At the r²SCAN+rVV10 level, the band of the wag of NH2 bonded to Si (the higher in wavenumber of 2 such; one mode per cell) at the reacting site after the step N-H* + SiMe3(NMe2) → N-SiMe3* + HNMe2 on amorphous Si3N4 surface terminated with 4.3 NH2 and 4.3 NH groups per nm² (1.2 nm² cell) (remark: not checked against measurements; one small patch, and a learned potential made the glass; the product may have lower forms) shows an out-of-plane IR intensity per cell of 13 km/mol.